Formula & Space group & System & Method & Result \\
\hline
Mg6Sb5 & R-3c & 121Sb Mössbauer spectrum & r²SCAN+rVV10 & mean IS (vs. InSb) 0.69 mm/s \\
tetragonal CaPt₃P & No. 107 & - & r2SCAN & real part of the dielectric constant at a wavelength of 633 nm -2.9; imaginary part of the relative permittivity at 633 nm 21 \\
tetragonal ordered BeGe₀.₅Si₀.₅N₂ & No. 82 & - & r2SCAN & Pugh ratio (K/G) 1.31; speed of sound (longitudinal) 10.4 km/s; sound velocity vT (shear mode) 6.41 km/s; mean acoustic wave velocity 7.07 km/s; Debye temperature TD 1022 K; minimal lattice thermal conductivity (k_min) 3.0 W/(m·K) \\
monoclinic KLuGe₂O₆ & No. 15 & - & HSE06 & calculated direct band gap 5.37 eV; calculated band gap with SOC 5.36 eV; calculated direct gap Eg,dir with spin-orbit coupling included 5.36 eV \\
monoclinic FrAlTe₂ & No. 15 & - & r²SCAN+rVV10 & energy above the ground-state hull 0.0 meV per atom; calculated density 5.10 g/cm³; formation energy with SOC -0.968 eV atom⁻¹ \\
monoclinic TiPd₄Sn & No. 12 & - & r2SCAN & atomic volume 16 Å3/atom \\
monoclinic Ba₂RhF₈ & No. 12 & - & r2SCAN & total magnetic moment per atom 0.0 μB per atom \\
tetragonal Ho₂Au₂Sn & No. 136 & - & r2SCAN & imaginary part of the dielectric constant due to interband transitions at 0.5 eV 59; imaginary part of the dielectric constant due to interband transitions at 0.75 eV 52; imaginary part of the dielectric constant due to interband transitions at 1 eV 44; imaginary part of the dielectric constant due to interband transitions at 1.25 eV 34; imaginary part of the dielectric constant due to interband transitions at 1.5 eV 27; imaginary part of the dielectric constant due to interband transitions at 2 eV 24 \\
Cu5Ge2Te7 & C2 & - & r²SCAN+rVV10 & Cu–Te nearest-neighbor distance 2.53 Å; Ge–Te nearest-neighbor distance 2.62 Å \\
orthorhombic Rh₅SnB₂ & No. 71 & - & r2SCAN & ΔEf -0.4 eV atom⁻¹ \\
hexagonal Sc₃CuIn₃Si₂ & No. 189 & - & r2SCAN & lightness (L*) 77; a* (CIELAB colour) 2; CIELAB b* (+ yellow, − blue) 1; metric chroma C*ab 2 \\
monoclinic BaNiN₃ & No. 12 & - & r2SCAN & magnitude of e²qQ/h at the Ni site 26.5 MHz; highest ν_NQR(Ni) 13.7 MHz \\
K4CdBr6 & R-3c & - & r²SCAN+rVV10 & band-gap shift per unit pressure 69.0 meV/GPa; calculated dE_g/d ln V -1.26 eV; calculated hydrostatic deformation potential of the lowest direct gap (dE/d ln V) -1.43 eV; hydrostatic bulk modulus 18.3 GPa \\
AgZnAl & P3m1 & - & r2SCAN & first-neighbor distance r(Zn–Zn) 2.64 Å; Ag–Zn nearest-neighbor distance 2.75 Å; Ag–Al nearest-neighbor distance 2.77 Å \\
W2Rh9Zn & P4/mmm & - & r2SCAN & maximum ρλ over the transport axes 15.9 ×10⁻¹⁶ Ω m² \\
hexagonal Y₃Mg₃AgAl₂ & No. 189 & - & r2SCAN & Mg–Ag nearest-neighbor distance 2.85 Å; Mg–Al nearest-neighbor distance 2.88 Å; Y–Ag nearest-neighbor distance 3.12 Å \\
LaZnGa2Al & I-4m2 & - & r2SCAN & shear modulus 46.0 GPa; elastic modulus (E) 115 GPa; transverse contraction ratio 0.26; calculated density 6.20 g/cm³; hydrostatic bulk modulus 78.9 GPa; universal elastic anisotropy (AU) 0.08 \\
cubic Sc₆In₂CO & No. 225 & - & r2SCAN & average interband ε₂ between 800 and 2500 nm 9.0 \\
monoclinic CaSeO₄·2H₂O & No. 15 & - & r²SCAN+rVV10 & second-order elastic constant C46 -1.2 GPa \\
tetragonal V₅W₂Mo & No. 139 & - & r2SCAN & mean Bader charge on vanadium atoms 0.54 e; mean Bader charge on tungsten atoms -0.88 e; mean Bader charge on molybdenum atoms -0.92 e \\
monoclinic InSn₄Bi & No. 12 & - & r2SCAN & bulk elastic modulus 34 GPa \\
orthorhombic BaNiSn₂ & No. 65 & - & r2SCAN & maximum ρλ over the transport axes 73.9 ×10⁻¹⁶ Ω m² \\
monoclinic Rb₂Sr₂NpS₆ & No. 12 & - & r²SCAN+rVV10 & Np-site μ_spin magnitude (incl. SOC) 1.49 μB \\
orthorhombic La₃ScIn₂ & No. 65 & - & r2SCAN & maximum ρλ over the transport axes 27.6 ×10⁻¹⁶ Ω m² \\